First-principles data

According to HSE06, tetragonal K2PdI6 in P4/mnc has a theoretical band gap of 0.79 eV. According to HSEsol, tetragonal Cs2PdI2Br4 in P4/mmm (treated as non-magnetic) has a theoretical band gap of 0.23 eV. At the HSE06 level, rhombohedral ordered Cs0.75Rb0.25Sn in R3m shows a theoretical band gap of 0.87 eV. At the HSE06 level, tavorite-type LiAl(PO4)F shows a theoretical band gap of 8.16 eV. At the HSE06 level, tetragonal Li2MgF4 in P4_122 shows a theoretical band gap of 10.12 eV. According to HSE06+D3, monoclinic PdPtI4 in P2_1 has a theoretical band gap of 1.62 eV. At the r²SCAN+rVV10 level, tetragonal Ba2AuBi in I4/mmm shows a theoretical band gap of 0.35 eV. At the HSE06 level, rhombohedral ZnBe2N2 in R3m shows a theoretical band gap of 3.36 eV.